Simulation summary

NH$_2$/NH-terminated β-Si$_3$N$_4$(0001) (6.0 NH$_2$ nm⁻², 6.0 NH nm⁻²), band of the N-H stretch of hydrogen-bonded NH2 bonded to Si (the higher in wavenumber of 2 such; one mode per cell) at the reacting site before the step N-H* + N-Hf(NH2)3* → (N)2Hf(NH2)2* + NH3 (earlier: HfCl4 binds at N-H and loses Cl as HCl, then NH3 replaces the grafted group's Cl with NH2, releasing HCl (three times)), simulation cell of 1.5 nm²
functional: DFT (PBEsol)
remark: not checked against measurements
IR intensity per cell with the field normal to the surface: 64 km/mol

a-SiO$_2$ with 4.1 surface OH sites per nm², band of the bend of OH bonded to Si (the higher in wavenumber of 2 such; one mode per cell) at the reacting site before the step O-H* + HfCl4 → O-HfCl3* + HCl, simulation cell of 1.5 nm²
functional: DFT (PBEsol)
remark: not checked against measurements; one small patch, and a learned potential made the glass; rough, from few k-points
IR band intensity per simulation cell (sum over both field directions parallel to the surface): 180 km/mol

a-InGaZnO$_4$ with 6.9 surface OH sites per nm², band of the Ti-O stretch of O bonded to Ga and Ti (one mode per cell) at the reacting site after the step O-H* + TiCl4 → O-TiCl3* + HCl, simulation cell of 1.2 nm²
functional: DFT (PBEsol)
remark: not checked against measurements; one small patch, and a learned potential made the glass; the product may have lower forms
IR intensity per cell with the field normal to the surface: 30 km/mol

O/Ru(0001) at θ = 1/4 ML, hcp hollow sites, (2×2), band of the rock of CH3 bonded to N (mixed with the antisymmetric deformation of CH3 bonded to N; the higher in wavenumber of 2 such; 4 modes per cell) at the reacting site after the step Ti(NMe2)4 → Ti(NMe2)3* + NMe2*, simulation cell of 1.0 nm²
functional: r²SCAN+rVV10
remark: not checked against measurements; the product may have lower forms
IR intensity per cell with the field normal to the surface: 6.0 km/mol